compound	symmetry	system	measured	method	remark	result
TiO2	Pbcn	-	TiO2 (phase not stated): refractive index 2.58; TiO2 (rutile, P42/mnm): size of the birefringence 0.287 (at 589 nm)	r²SCAN with independent particles and HSE06's gap, at long wavelengths	-	Δn(ω→0) in the IPA 0.099; independent-particle refractive index in the long-wavelength limit 2.43
TiSiS	P4/nmm	spin-orbit: if heavy	-	DFT-r2SCAN	-	line resistivity at 8 nm linewidth and 300 K (square cross-section, r2SCAN with any spin-orbit coupling correction) 53.2 μΩ-cm
NbReSi	P-62m	-	-	DFT-PBEsol	-	magnetic moment 0.00 μ_B/atom
NaLiSi2	C2/c	-	-	DFT-r2SCAN	-	magnetic moment 0.00 μ_B/atom
MgWO4	F-43m	-	-	r²SCAN+U	-	magnetic moment 0.00 μ_B/atom
TaCoSi	F-43m	-	-	DFT-r2SCAN	-	ΔEf -0.61 eV atom⁻¹
TaReN2	P-6m2	start: r²SCAN	-	G₀W₀@r²SCAN	-	hot-electron lifetime at 2 eV (G0W0) 2.5 fs; hot-electron inelastic mean free path at 2 eV calculated with G0W0 0.6 nm; hot-hole lifetime at 2 eV (G0W0) 8.8 fs; hole λ_inel (2 eV, G₀W₀) 3.1 nm; hot-electron inelastic mean free path at 5 eV calculated with G0W0 0.9 nm
WFeSn	F-43m	temperature: 300	-	DFT-r2SCAN	-	largest eigenvalue of κ_lat (r2SCAN, phonon BTE, T = 300 K) 21.04 W/(m·K); directionally averaged lattice thermal conductivity κl at 300 K for a monoisotopic composition (Peierls–Boltzmann equation, r2SCAN) 21.57 W/(m·K); fractional four-phonon contribution to the inverse lifetime of heat-carrying phonons at 300 K from Boltzmann transport theory at the r2SCAN level 4.1 %; r2SCAN BTE mean free path Λ50 at 50% thermal conductivity accumulation at 300 K 49.1 nm; r2SCAN phonon thermal conductivity in the a direction at 300 K from Boltzmann transport theory 21.04 W/(m·K); b-axis lattice thermal conductivity at 300 K from the Boltzmann transport equation with r2SCAN 21.04 W/(m·K)
AlC6As	P63mc	-	-	TASK	-	calculated offset of the lowest direct gap above the band gap from the TASK meta-GGA 0.00 eV
Ti2BS	R-3m	-	-	DFT-PBEsol	-	incompressibility 161 GPa
Na2CuVO4(1 1 0) slab	Pmn21	-	-	DFT-r2SCAN	-	specific surface energy 0.35 J/m2
Hf3TiNi2Pd2Ge4(1 1 0) slab	Cmm2	no spin	-	DFT-r2SCAN	may be polar	specific surface energy 2.02 J/m2
GeV2O7	C2/c	-	-	r²SCAN+U	-	incompressibility 168 GPa
Tl2CuZnScTe4	R3m	-	-	DFT-r2SCAN	-	density 6.72 g/cm3; energy relative to competing phases 37 meV/atom; E_coh per atom 3.16 eV atom⁻¹
ScMo2S4Cl3	P312	-	-	r²SCAN+rVV10	-	modulus of rigidity 15 GPa; Young's modulus (Y) 39 GPa
ZrSn2Se4	Pbam	-	-	Boltzmann equation in r²SCAN+rVV10	-	off-diagonal share of the lattice thermal conductivity at 300 K from r2SCAN Boltzmann transport 8.29 %; r2SCAN Boltzmann-equation mean phonon linewidth relative to frequency at 300 K 2.87 %; Tr(κL)/3 at 300 K from DFT (r2SCAN) and the Boltzmann transport equation 1.22 W/(m·K)
pseudobrookite MgTi2O5	-	-	static permittivity 16 (pseudobrookite type, ceramic, 293 K, at 1 MHz)	DFT-r2SCAN	-	static k value 23.2
ZrTiPt2	P-1	-	-	DFT-PBEsol	-	incompressibility 189 GPa
ZnBe5O6	P31m	temperature: 300	-	DFT-HSE06	-	largest eigenvalue of the κl tensor at 300 K (HSE06 + BTE) 47.00 W/(m·K); directionally averaged lattice thermal conductivity κL of the isotopically pure crystal at 300 K from the HSE06 phonon BTE 45.73 W/(m·K); relative weight of the four-phonon channel in the scattering of phonons that carry heat, from HSE06-based Boltzmann transport at 300 K 3.3 %; HSE06 BTE mean free path Λ50 at 50% thermal conductivity accumulation at 300 K 124.2 nm; κ_lat (a axis, 300 K, HSE06 BTE) 42.56 W/(m·K); lattice thermal conductivity along the b axis at 300 K from the Boltzmann transport equation with HSE06 42.56 W/(m·K)
Rb3KBa4Ti4Nb4O24	P3m1	-	-	DFT-r2SCAN	-	static k value 32.9
Li3YSb2(0001) slab	P-3m1	another cut	-	r²SCAN+rVV10	-	specific surface energy 0.78 J/m2
YF3	P-3c1	-	-	DFT-r2SCAN	-	calculated smallest direct band-gap energy Eg,dir 8.45 eV
SiP4	R-3m	-	-	DFT-r2SCAN	-	root mean square Fermi velocity 12.02 10⁵ m/s; unscreened plasma frequency along a 8.74 eV; plasma frequency along the b axis 8.74 eV; unscreened plasma frequency along c 9.07 eV
CaSbS2F	Pca21	-	-	an optimally tuned hybrid (PBE-based, with a spin-orbit correction)	-	calculated optimally tuned hybrid-functional separation between the lowest direct gap and the fundamental gap 0.03 eV